Simulation summary

tetragonal In4As3Te (I-42m) by r²SCAN+rVV10 => volume 31.0 Å³ per atom
LaAsO4 (I41/a) by G₀W₀@r²SCAN => computed band gap by G0W0 7.77 eV
cubic Y6Al2N (Fm-3m), (311)-oriented surface by r²SCAN+rVV10 => work function 3.21 eV
triclinic BiAs2S4 (P1), H_i defect by r²SCAN+rVV10, against HSE06's band edges => defect's deepest level, from the nearer band edge 0.57 eV, defect's donor level, below the conduction-band bottom 0.57 eV, defect's acceptor level, above the valence-band top 1.27 eV, formation energy of interstitial H⁺ at the valence-band top -0.30 eV
orthorhombic Ag2SiTe2Se (Cmc21) by r²SCAN+rVV10 => density 5.74 g/cm³, energy above competing phases 69 meV/atom, cohesive energy 3.26 eV/atom
tetragonal Zn3BeO4 (I-42m), Li_Zn defect by derived from HSE06, and from the study of a defect (r²SCAN, against HSE06's band edges, with one trapped carrier's self-interaction removed) => distance of the dopant's acceptor level from the nearer band edge 0.76 eV
orthorhombic LaFeO3 (Pnma), (100)-oriented surface by r²SCAN+U => ionization energy 5.69 eV
LuAg16In7B8S32 (I-4) by HSE06 hybrid DFT => formation energy -0.49 eV per atom